r²SCAN predicts that SrPbPt2O6 (P21/m) has a total magnetic moment per atom of 0.00 μ_B/atom.
r²SCAN predicts that the Hf7N (11-21) surface (P63/mmc) has a γ_surf of 2.11 J/m2.
r2SCAN+rVV10 gives GaO(NH2) (Pmm2) an average volume per atom of 8.5 A^3/atom.
r²SCAN predicts that Li2BiSbO6 (P2221) has a total magnetic moment per atom of 0.00 μ_B/atom.